With HSE06 hybrid DFT, we obtain for Ge15 Pt1 Se8 Te8 (space group #1) a theoretical band gap of 0.51 eV. Calculations on Cr1 Ir5 (space group #12) with r2SCAN meta-GGA yield a theoretical band gap of 0.00 eV.